Computed values

With vdW-DF-cx, we obtain for Pb substituting for Ta in TaNb2VN4 [Pmm2] (1 in 4) (remark: doubtful: it includes the strain energy of another functional's geometry) an energy of substitution of 8.06 eV.